[ωB97M-V//ωB97X-D3(BJ)] gas-phase dissociation HfH(NMe2)⁺ → HfH + NMe2⁺ (rearranged) (remark: not checked against measurements): D(0 K) = 3.43 eV
[r2SCAN meta-GGA] tetragonal (P42/nmc) Hf0.5Zr0.5O2:Li with Li at a cation-site fraction of 6.25% and compensating V_O at an O-site fraction of 4.69%, cell and ions relaxed to zero stress, single Hf15Zr15Li2O61 SQS cell (remark: the same calculation in r2SCAN+rVV10 missed its lab check; the tetragonal cell is distorted, and is tetragonal only on average; the cell is held, and may deform if free; nearer to cubic than to tetragonal): mean static dielectric constant at fixed strain = 28.1, lowest principal static dielectric constant at constant strain = 24.5, intermediate principal static dielectric constant at constant strain = 28.9, largest principal static relative permittivity ε^S = 30.9
[HSE06 + Boltzmann transport with a constant mean free path] Nb7B4C4 (Immm), crystal structure from r²SCAN, cell edges a, b, c in order of increasing length (remark: the same calculation in r2SCAN missed its lab check; so anisotropic that a polycrystal's value can lie far from the mean): ordinary RH at 295 K (H ∥ a, low-field limit, negative if electron-like) = -6.97 ×10⁻¹⁰ m³/C, ordinary RH at 295 K (H ∥ b, low-field limit, negative if electron-like) = -6.69 ×10⁻¹⁰ m³/C, weak-field ordinary Hall constant at 295 K for a c-axis field (positive if hole-like) = -2.48 ×10⁻¹⁰ m³/C, orientation-averaged normal Hall coefficient at 295 K (low field, negative for n-type conduction) = -5.38 ×10⁻¹⁰ m³/C
[binary-encounter-Bethe (BEB) theory on G0W0 levels//ωB97X-D3(BJ)] gaseous CoBr(CO)3, name: bromotricarbonylcobalt (remark: not checked against measurements; a ground state's spin is unsure): 70 eV total electron ionisation (EI) cross-section = 15.9 Å², 100 eV total electron ionisation (EI) cross-section = 16.2 Å², 200 eV total electron ionisation (EI) cross-section = 14.0 Å², 500 eV total electron ionisation (EI) cross-section = 8.94 Å², 1000 eV total electron ionisation (EI) cross-section = 5.62 Å²
[r2SCAN+rVV10] a shorted capacitor of tetragonal (P4mm) KNbO3 (001) between TiN(001) electrodes, 16 cation planes thick, ending in NbO2 below and KO above, rock-salt TiN strained to fit the film, started as one domain, polarized toward the top interface, polarity named as it started, planes counted from the interface that the polarization points away from (remark: not checked against measurements; the electrode is strained by up to 6.0%; the film split into two opposed domains, so its polarization and field are only means): local cation–anion polar displacement normal to the interface at cation plane 13 = -0.16 Å, local cation–anion polar displacement normal to the interface at cation plane 14 = -0.14 Å, local cation–anion polar displacement normal to the interface at cation plane 15 = -0.20 Å, local cation–anion polar displacement normal to the interface at cation plane 16 = -0.41 Å
[HSE06 hybrid DFT] zinc-blende InP (F-43m), Ga on P's site, in its lowest form at each charge: relaxation volume at charge -1, Fermi level at the top of the valence band = 10.4 Å³, V_rel (q = -1, EF = CBM) = -3.8 Å³, biaxial strain coefficient of the formation energy ((001) plane, tensile strain positive) in charge state -1, Fermi energy at the valence-band maximum = -42 meV/%, dE_f/dε for uniaxial stress ∥ [110] (ε > 0 in tension, q = -1, EF = E_VBM, min. over orientations) = -40 meV/%, max ∂E_form/∂ε for [110] uniaxial stress, tension positive, maximum taken over orientations, charge state q = -1, εF = VBM = -2 meV/%
[r2SCAN+rVV10] Sc_Al–V_N pair at the 180° domain wall lying in the (21-30) plane of wurtzite AlN, stepped IDB* (a kink each 2½ cells), propagating through movement of those kinks, net defect charge +1, defect coordinates (0.333, 0.667, 0) and (-0.333, 0.333, 0) referred to the cell of the nonpolar parent phase, one defect in each 123 Å² of wall: distance from Sc to its nearest bonded neighbour at the lowest-energy domain-wall site = 2.01 Å, net Bader charge of Sc at its preferred position at the wall = 1.81 e, minimum bond length at Sc in the domain where the defect is lowest in energy = 2.01 Å, net Bader charge of Sc in the lower-energy domain = 1.80 e
[r2SCAN molecular dynamics] bare Ge(100), with buckled dimers (p(2×2)), one impact of a neutral 25 eV Ar atom, incident along the normal, aimed at a point 0.1 Å from the highest Ge atom, on a line that passes 0.10 Å from Ge at the top and 1.87 Å from Ge 1.6 Å below the top, slab at 0 K, depths below the host's highest atom, negative above it (remark: one trajectory, not a mean): distance from the projectile to the nearest atom at 54.9 fs = 3.62 Å, distance from the projectile to the nearest atom at 74.8 fs = 4.12 Å
[r2SCAN meta-GGA] non-crystalline In–Ga–Zn oxide with [In]:[Ga]:[Zn] = 2:1:3, O atom (neighbours Zn at 1.92 Å (which has 4 O), Zn at 1.93 Å (4 O), In at 2.08 Å (5 O); 2.77 Å from the defect) at an O vacancy holding one H (charge -1; as H on metal; the missing O was bonded to 3 In and 1 Zn; nearest metals In at 2.0 Å, In at 2.1 Å, Zn at 2.4 Å, Zn at 3.2 Å and Zn at 3.2 Å) (remark: such values missed their lab check; a learned potential made the glass; it may ionize in a larger cell; metals trap two of the electrons, and in HSE06 such forms are almost never as stable as charge +1; includes a lasting rearrangement of the glass): ¹⁷O quadrupole coupling constant (C_Q) = 3.99 MHz, EFG asymmetry parameter η = 0.77
[r2SCAN ΔSCF on r2SCAN+rVV10 geometries] clean (100) surface of silicon with p(2×2) ordering of buckled dimers, surface Si atom (bonded to 3 Si, and to Cl of the adsorbate; 0.3 Å below the adsorbate-free surface's top heavy atom; one of 3 alike) beside reacted MoCl5 (split into Cl3Mo (on Si) and 2 × Cl (on Si)), surface coverage 0.85 nm⁻² (remark: its lab check passed, but had no case like this; other products may be lower): EB(Si 2p3/2) (adsorbate-free surface E_vac = 0, calibrated to one experimental line) = 105.15 eV, XPS chemical shift of Si 2p3/2 from the substrate component = 0.90 eV, initial-state term of ΔEB(Si 2p3/2) relative to the substrate line = 0.69 eV, final-state (screening) contribution to the Si 2p3/2 binding energy shift from the substrate line = 0.21 eV
[transition-state theory with Eckart tunneling on r2SCAN-D4//ωB97X-D3(BJ)] gas-phase protolysis SiH(N(CH3)2)3 + N2H4 → SiH(N(CH3)2)2(NHNH2) + HN(CH3)2 (remark: the same calculation in ωB97M-V missed its lab check on rates): log10 of the high-pressure-limit rate constant (cm³ molecule⁻¹ s⁻¹) at 100 °C = -28.1, log10 of the high-pressure-limit rate constant (cm³ molecule⁻¹ s⁻¹) at 200 °C = -25.5, log10 of the high-pressure-limit rate constant (cm³ molecule⁻¹ s⁻¹) at 300 °C = -23.7, log10 of the high-pressure-limit rate constant (cm³ molecule⁻¹ s⁻¹) at 400 °C = -22.4
[DD-RSH-CAM] α-Ga2O3 (R-3c), Rh dopant on a Ga site (remark: less sure for a partly filled d or f shell; the carriers may be the host's own; a charge may not be stable; the host's gap may be too wide): (4+/3+) level relative to the valence band maximum = 0.73 eV, (4+/3+) level's depth below the conduction band minimum = 5.17 eV, (3+/2+) level relative to the valence band maximum = 0.98 eV, (3+/2+) level's depth below the conduction band minimum = 4.92 eV